Mg<sub>3</sub>HgS<sub>4</sub> (space group P-43m), +3% (110) biaxial strain
functional: DFT-r2SCAN
ρ: 3.441 g/cc
average nearest-neighbor distance: 2.484 angstrom
minimum first-shell distance around S: 2.467 angstrom
maximum first-shell S–neighbour separation r<sub>max</sub>: 2.595 angstrom
ε<sub>zz</sub> (z normal to the (110) plane): -2.543 %

ScZrRuCo (space group F-43m)
functional: DFT-r2SCAN
remark: doubtful: a missing or small moment may come from starting with too little spin, or none
ρ: 7.602 g/cc
average nearest-neighbor distance: 2.759 angstrom
cell parameter a: 6.372 angstrom
average of the 8 shortest interatomic distances from the Co site: 2.759 angstrom

Pb<sub>3</sub>GeSi<sub>6</sub> (space group R3m)
functional: DFT-r2SCAN
ρ: 5.534 g/cc
average nearest-neighbor distance: 2.476 angstrom
cell parameter a: 4.164 angstrom
c-axis length: 51.73 angstrom
average of the 4 shortest interatomic distances from the Pb site: 2.639 angstrom

ZrWSeTe<sub>3</sub> (space group P3m1)
functional: r2SCAN+rVV10
ρ: 7.554 g/cc
average nearest-neighbor distance: 2.746 angstrom
cell parameter a: 3.673 angstrom
c-axis length: 13.87 angstrom
average of the 6 shortest interatomic distances from the W site: 2.749 angstrom

TaNbAsP (space group Cm)
functional: DFT-r2SCAN
ρ: 9.467 g/cc
average nearest-neighbor distance: 2.551 angstrom
cell parameter a: 12.06 angstrom
b-axis lattice constant: 3.386 angstrom
c-axis length: 6.795 angstrom
lattice parameter β (conventional cell): 106.3 deg

Zr3MoRu2 (space group P4/mmm)
functional: DFT-r2SCAN
ρ: 8.932 g/cc
average nearest-neighbor distance: 2.837 angstrom
cell parameter a: 3.270 angstrom
c-axis length: 9.939 angstrom
average of the 8 shortest interatomic distances from the Zr site: 2.845 angstrom

Ca<sub>2</sub>Au<sub>3</sub> (space group P-3m1)
functional: DFT-r2SCAN
ρ: 8.798 g/cc
average nearest-neighbor distance: 2.922 angstrom
cell parameter a: 4.909 angstrom
c-axis length: 6.070 angstrom
mean radius of the first coordination shell around the gold site: 3.145 angstrom

FeRh2In (space group R-3m)
functional: DFT-r2SCAN
remark: not the ground state
ρ: 10.46 g/cc
average nearest-neighbor distance: 2.682 angstrom
cell parameter a: 4.384 angstrom
c-axis length: 10.77 angstrom
average of the 8 shortest interatomic distances from the Fe site: 2.687 angstrom